Formula	Case	Theory	Remark	Segregation energy from a substitutional site in bulk MoSi2 (negative if bound) (most stable site) [eV]
Cl_Mo at the coincidence interface of tetragonal MoSi2(110) with TiN(001)	one solute atom per 1.06 nm², matched at 6:12 surface cells, rotated by 1.7°, TiN strained by 2.7% and -3.8%	r2SCAN meta-GGA	not checked against measurements; an idealized interface, with no sites tried inside the TiN; the solute relaxes over 1 Å off that site	-4.69